Calculated properties

At the binary-encounter-Bethe (BEB) theory on G0W0 levels//ωB97X-D3(BJ) level, gaseous Te(NEtMe)2 (name: bis(ethylmethylamido)tellurium) (remark: not checked against measurements) shows a total electron impact ionisation cross-section at 50 eV of 27.9 Å², a total electron impact ionisation cross-section at 70 eV of 28.9 Å², a total electron impact ionisation cross-section at 100 eV of 27.7 Å², a total electron impact ionisation cross-section at 200 eV of 21.5 Å², a total electron impact ionisation cross-section at 500 eV of 12.4 Å² and a total electron impact ionisation cross-section at 1000 eV of 7.43 Å².
According to LAK on r2SCAN geometries, an O atom (bonded to 2 Ga and 1 Zn; 3.96 Å from the defect) at interstitial H (charge -1; as a hydroxyl; nearest metals Ga at 2.4 Å, Ga at 2.6 Å, Ga at 2.8 Å, Ga at 2.9 Å and Ga at 3.1 Å) in amorphous Ga-Zn oxide (Ga:Zn = 2:1) (remark: such values missed their lab check; a learned potential made the glass; metals trap two of the electrons) has a ¹⁷O quadrupolar coupling constant C_Q of 6.56 MHz.
According to DFT-r2SCAN, a Zn atom (bonded to 4 O; 3.00 Å from the defect) at an O vacancy (charge +2; the missing O was bonded to 2 In and 2 Zn; nearest metals In at 2.1 Å, Zn at 2.4 Å, In at 2.6 Å, Zn at 2.8 Å and Zn at 2.8 Å) in amorphous phase of In-Ga-Zn-O with 5:1:3 cation stoichiometry (remark: not checked against measurements; a learned potential made the glass; includes a lasting rearrangement of the glass; without the cell's charged background, about 0.2 eV higher per unit of positive charge; with the core hole its sign may differ) has a ΔEB(Zn 1s, initial state) with respect to the pristine-film Zn average of -0.16 eV and an initial-state Zn 1s core-level shift (CLS) from the same atom's binding energy in the pristine structure of -0.04 eV.
At the DFT-r2SCAN level, O-substituted InN (P63mc, N-site dopant fraction 2.78%, dopant density 8.9×10²⁰ cm⁻³) (periodic array of neutral dopants, at the undoped r2SCAN lattice) (remark: not checked against measurements) shows a change in the Fermi level's height above the CBM on including SOC (rigid bands of the undoped host filled with as many electrons) of -0.002 eV.
At the HSE06-D3(BJ)//r2SCAN+rVV10 level, the reaction HfI3* + F* + SiI4(g) → HfI4* + SiFI3(g) at the added Hf atom (originally bonded to 6 F) on HfF4(100) with one added HfF4 unit (1.52 nm² cell) (remark: not checked against measurements) shows a reaction energy for uptake of the ligand of 0.07 eV.
According to r2SCAN+rVV10, the reaction O-H* + MgCp2 → O-Mg(C5H5)* + CpH (first ligand exchange) on Ge(100)-(2×1), with one OH and one H on each dimer, and every OH on the same side of the row (1.28 nm² cell) (remark: not checked against measurements) has a precursor-state adsorption energy before reaction (negative = bound) of -1.03 eV, a reaction energy after desorption of the gaseous product, relative to the separated reactants of -0.60 eV, a reaction energy from separated reactants to separated products, best site found of -0.72 eV, an E(adsorbed products) − E(separated reactants), before desorption of -0.95 eV and an energy of desorption of the gaseous product of 0.34 eV.
According to r2SCAN+rVV10, the band of the antisymmetric C-H stretch of CH3 bonded to Si (6 modes per cell) at the reacting site after the step SiMe3(NMe2) → SiMe3* + NMe2* on bare InAs(110) surface (1.6 nm² cell) (remark: not checked against measurements; the product may have lower forms) has an IR intensity per cell with the field normal to the surface of 14 km/mol.
At the ωB97X-D3(BJ) level, gaseous SbCl2(NHtBu)⁻ (doublet, anion of: (tert-butylamido)dichloroantimony) shows a ZPE of 3.813 eV.